Q: What does LAK on r2SCAN geometries give for a Ga atom (neighbours O at 1.86, 1.86 and 1.88 Å; H at 1.60 Å; nearest metal Ga at 3.02 Å; 1.6 Å from the defect) at an O vacancy holding two H (charge 0; as two H on metals; the missing O was bonded to 3 Ga; nearest metals Ga at 1.8 Å, Ga at 2.0 Å, Ga at 2.4 Å, Ga at 2.8 Å and Zn at 3.2 Å) in amorphous multicomponent oxide with In, Ga and Zn cations in a mole ratio of 1:4:1 (remark: such values missed their lab check; a learned potential made the glass)?
A: The quadrupole interaction constant C_Q of the ⁷¹Ga nucleus is 18.2 MHz and the electric field gradient asymmetry parameter is 0.77.

Task: estimate the ωB97M-V/SMD//B3LYP-D4 result for the aqueous cleavage of the Si-Si bond of Si(SiH3)2(OH)-SiH3 (a cluster model of silicon) by OH⁻ (3 further explicit waters, etchant at 1 mol/L, associative path) (remark: this method missed its lab check).
Answer: electronic energy of the exit-channel complex relative to the separated-reactant asymptote -156.3 kJ mol⁻¹

Q: What does r2SCAN give for an O atom (bonded to 1 In and 2 Zn; 2.67 Å from the defect) at an O vacancy (charge +2; the missing O was bonded to 1 In, 1 Ga and 1 Zn; nearest metals Ga at 2.1 Å, Zn at 2.1 Å, In at 2.5 Å, Ga at 3.0 Å and Zn at 3.4 Å) in amorphous InGaZnO4 (remark: such values missed their lab check; a learned potential made the glass)?
A: The ¹⁷O quadrupolar coupling constant C_Q is 5.08 MHz and the electric field gradient asymmetry parameter is 0.64.

Task: estimate the ωB97X-D3(BJ) result for gaseous LaH3⁺ (doublet, rearranged, cation of: lanthanum trihydride).
Answer: La Hirshfeld charge 1.12 e, least positive Hirshfeld charge at a single H center -0.22 e, Hirshfeld charge of the most positive hydrogen atom 0.05 e, spin population (Hirshfeld) of the lanthanum atom 0.91, lowest Hirshfeld spin population among the hydrogen atoms 0.00 and maximum Hirshfeld spin population on a single H atom 0.04

Q: What does PBEsol ΔSCF on r2SCAN+rVV10 geometries give for a Si atom (in C4H12NSi; bonded to 2 H and N, and to Co of the surface) of reacted SiH3(NEt2) (split into C4H12NSi (on Co and Si) and H (on Co and Si)) on bare CoSi2(111), ending in a Si-Co-Si trilayer (coverage 0.91 per nm²) (remark: its lab check passed, but had no case like this; other products may be lower)?
A: The Si 2p3/2 core-level binding energy relative to EF (calibrated against one experimental peak) is 100.19 eV and the Si 2p3/2 binding energy shift relative to the substrate peak is 0.62 eV.

Task: estimate the r2SCAN + Landauer transport result for Al substituting for Rh at the asymmetric 52.2° grain boundary (3 -4 0)/(2 -11 10) (Σ75) in CsCl-type RhAl (lowest arrangement found, 1.5 antisite atoms per nm²) (remark: this method missed its lab check on pure metals' clean boundaries; a lower structure may exist; may not be converged).
Answer: resistance-area product 4.12 fΩ m², mean electron reflection probability for incidence from the (3 -4 0) grain 63.3 %, mean electron reflection probability for incidence from the (2 -11 10) grain 63.2 % and Landauer G/A 0.1537 ×10¹⁵ S/m²

Task: estimate the scalar-relativistic r2SCAN result for a free pair of neutral hydrogen and niobium atoms (lowest electronic state found, spin-unrestricted).
Answer: net number of unpaired spins at a separation of 1.2 Å 4, net number of unpaired spins at a separation of 1.3 Å 4 and net number of unpaired spins at a separation of 1.4 Å 4

Q: What does optB86b-vdW give for a WS2 multilayer made of 4 monolayers ordered AbA, BaB, AcA, CaC from bottom to top (sites lettered from the bottom, anions in capitals) (remark: not checked against measurements)?
A: The E_VBM − E_vac (top side) is -5.382 eV and the CBM vs. vacuum (top surface) is -4.246 eV.

Task: estimate the r2SCAN result for decohesion between adjacent (210) planes in RuAl intermetallic [Pm-3m] (cut between atomic planes 0.67 Å apart, with Ru outermost on one side and Al on the other) (remark: r2SCAN probably overstates the clean faces' magnetism).
Answer: normal traction Tn at rigid opening δ = 1.4 Å 21.3 GPa, normal traction Tn at rigid opening δ = 1.9 Å 12.3 GPa, normal traction Tn at rigid opening δ = 2.6 Å 5.47 GPa and normal traction Tn at rigid opening δ = 3.6 Å 1.54 GPa

Task: estimate the optB88-vdW//rev-vdW-DF2 result for BH on Ru(0001) (1.02 nm² cell).
Answer: mean energy of formation per adsorbate from BH3(g) and H2(g) at 21.6 per nm² -1.35 eV and mean energy of formation per adsorbate from BH3(g) and H2(g) at 23.6 per nm² -1.26 eV

Task: estimate the PBEsol on HSE06 geometries result for the complex formed by a N dopant on an O site and an O vacancy in o-HfO2 [Pca2_1] (charge 0, spin 1/2, on the O site with 3 Hf at a mean 2.10 Å and the O site with 4 Hf at a mean 2.18 Å, about C1 symmetry, nucleus: O with 3 Hf at 2.06 to 2.15 Å, 2.1 Å from the atom with the most spin) (remark: the electron may be partly the host's own).
Answer: isotropic ¹⁷O hyperfine constant A_iso -9.95 MHz, axial component of the ¹⁷O hyperfine tensor, (A∥ − A_iso)/2 -2.82 MHz, ¹⁷O quadrupole coupling constant 0.96 MHz and site spin magnetisation (Voronoi-cell integration) 0.044 electrons

Q: What does HISS give for an Ag dopant on a Ga site in monoclinic Ga2O3 (on the Ga site with 6 O neighbours at a mean 2.00 Å, net spin 1 μB at charge -1 and 0 μB at charge -2) (remark: the host also self-traps holes; from an extrapolated curve; such barriers missed their lab check, and real ones can be far lower)?
A: The ΔEb for hole capture, q = -2 (classical, from potential energy curves along the configuration coordinate) is 1.70 eV.

Q: What does HSE06 give for a Fe dopant on an In site in bixbyite In2O3 [Ia-3] (charge 0, spin 5/2, on the In site with 6 O at a mean 2.19 Å, about C2 symmetry, nucleus: O with 1 Fe at 2.02 Å and 3 In at 2.21 to 2.24 Å, 2.02 Å from the atom with the most spin, mean of 2 alike)?
A: The p-projected spin magnetization within the atom's PAW sphere is 0.094 electrons.

Task: estimate the r2SCAN result for an O atom (of a hydroxyl; neighbours Ga at 2.02 Å (which has 3 O), In at 2.19 Å (5 O), In at 2.29 Å (7 O); H at 1.043 Å; 1.04 Å from the defect) at interstitial H (charge -1; as a hydroxyl; nearest metals Ga at 2.4 Å, In at 2.7 Å, In at 2.7 Å, In at 2.8 Å and In at 2.8 Å) in amorphous In-Ga-Zn oxide (In:Ga:Zn = 2:1:1) (remark: not checked against measurements; a learned potential made the glass; metals trap two of the electrons, and in HSE06 such forms are almost never as stable as charge +1; without the cell's charged background, about 0.2 eV higher per unit of positive charge; with the core hole its sign may differ).
Answer: initial-state O 1s core-level binding energy shift relative to the O average in the defect-free film 0.29 eV and O 1s binding energy shift without final-state effects, relative to the same atom in the absence of the defect 0.56 eV

Q: What does BEEF-vdW + harmonic transition-state theory on rescaled rev-vdW-DF2 geometries and vibrations give for inward diffusion of H at the Ru/Si-terminated CsCl-type RuSi(110) surface (the most weakly bound atom of an adsorbed layer of 9.6 H atoms/nm² (7 per cell), with the others left on the surface, from its most stable site on the surface to that up to 2.15 Å deep, no tunneling) (remark: not checked against measurements)?
A: The decadic logarithm of the 200 °C rate coefficient in s⁻¹ is -0.9, the decadic logarithm of the 300 °C rate coefficient in s⁻¹ is 1.6 and the decadic logarithm of the 400 °C rate coefficient in s⁻¹ is 3.3.

Q: What does optB88-vdW//rev-vdW-DF2 give for the surface reaction CH3CCHC_ads → CH2CCHC_ads + H_ads on NiSi(010) terminated by both Ni and Si atoms (axis convention b < a < c) (remark: not checked against measurements)?
A: The ΔEr (each adsorbed species calculated separately) is 0.24 eV.

Q: What does r2SCAN give for an O atom (bonded to 3 In and 1 Ga; to 4 In and 1 Ga without the defect; 3.08 Å from the defect) at an O vacancy (charge 0; the missing O was bonded to 4 In; nearest metals In at 1.7 Å, In at 2.1 Å, In at 2.5 Å, In at 2.6 Å and Ga at 3.8 Å) in non-crystalline In-Ga oxide of metal composition In:Ga = 1:1 (remark: not checked against measurements; a learned potential made the glass; includes a lasting rearrangement of the glass; with the core hole its sign may differ)?
A: The initial-state O 1s core-level binding energy shift relative to the O average in the defect-free film is -0.57 eV and the O 1s binding energy shift without final-state effects, relative to the same atom in the absence of the defect is -0.25 eV.

Q: What does PBEsol give for polar orthorhombic (Pca21) HfO2 with In on 18.8% of the cation sites and compensating vacancies on 4.69% of the O sites (stress-free, one quasi-random Hf26In6O61 cell, single domain, axis 1 the long one and 3 along the polarization as counted from fluorite) (remark: not checked against measurements)?
A: The piezoelectric modulus d31 is -0.6 pm/V, the piezoelectric modulus d32 is -1.0 pm/V, the piezoelectric modulus d15 is 2.1 pm/V and the piezoelectric modulus d24 is 13.8 pm/V.

Task: estimate the r2SCAN + T-matrix and Boltzmann transport result for a W dopant on a Sn site in rutile SnO2 [P4_2/mnm] (charge +2, no free-carrier scattering, 1e20 defects/cm³) (remark: this method missed its lab check on dopants that give free carriers; the change in the bonds probably reaches beyond the atoms calculated).
Answer: avg. phonon-defect scattering rate (ΔM only, f = 1.5 THz) 0.31 ns⁻¹, avg. phonon-defect scattering rate (ΔM only, f = 2 THz) 1.4 ns⁻¹, avg. phonon-defect scattering rate (ΔM only, f = 3 THz) 20 ns⁻¹, avg. phonon-defect scattering rate (ΔM only, f = 4 THz) 18 ns⁻¹, avg. phonon-defect scattering rate (ΔM only, f = 6 THz) 14 ns⁻¹ and avg. phonon-defect scattering rate (ΔM only, f = 8 THz) 11 ns⁻¹

Q: What does rev-vdW-DF2 give for an adlayer of CHC on Sc/Si-terminated ScSi(010) (axes c < a < b) (1.16 nm² cell)?
A: The φ (coverage 0.9 nm⁻²) is 3.23 eV, the mean atoms-in-molecules (Bader) net charge per adsorbate at 0.9 per square nanometre is -1.96 e, the φ (coverage 1.7 nm⁻²) is 3.47 eV, the mean atoms-in-molecules (Bader) net charge per adsorbate at 1.7 per square nanometre is -2.00 e, the φ (coverage 2.6 nm⁻²) is 3.68 eV and the mean atoms-in-molecules (Bader) net charge per adsorbate at 2.6 per square nanometre is -1.53 e.

Task: estimate the HSE06//r2SCAN+rVV10 result for the reaction Br(g) → Br(surface) on originally adsorbate-free Ge(100) with buckled dimer rows in p(2×2) order, with 1.6 Br nm⁻² added by adsorption (1.28 nm² cell) (remark: r2SCAN+rVV10 missed its lab check on metals).
Answer: average reaction energy from zero to this coverage -2.98 eV

Task: estimate the transition-state theory on PBE0-D3(BJ) result for the gas-phase reaction W(NtBu)2H(NMe2) → W(NtBu)2 + HNMe2 (remark: not checked against measurements; the saddle lies below the separated products).
Answer: log10[k∞(200 °C)/s⁻¹] -18.0, log10[k∞(300 °C)/s⁻¹] -11.6 and log10[k∞(400 °C)/s⁻¹] -7.2

Q: What does r2SCAN+rVV10 give for AlN (wurtzite), Ca content 16.7% and Zr content 16.7% of cation sites ((0001) film at +1% biaxial strain, one quasi-random Al32Ca8Zr8N48 cell)?
A: The ECN(Al) is 3.9, the mean interatomic distance from Al to its bonded neighbors is 1.918 Å, the ECN(Ca) is 4.1, the mean interatomic distance from Ca to its bonded neighbors is 2.292 Å, the ECN(Zr) is 4.0 and the mean interatomic distance from Zr to its bonded neighbors is 2.074 Å.

Q: What does r2SCAN+rVV10 give for a full inhibitor layer of benzoic acid (bound by PhCOOH → C7H5O2* + ½ H2) on pristine Mo(110) (1.54 nm² cell, 2.0 molecules per nm²)?
A: The widest opening diameter with the most weakly bound molecule removed is 7.2 Å, the vdW surface coverage fraction is 0.86, the diameter of the largest opening between the molecules is 2.1 Å and the average elevation of the molecules' outermost atoms above the surface is 2.8 Å.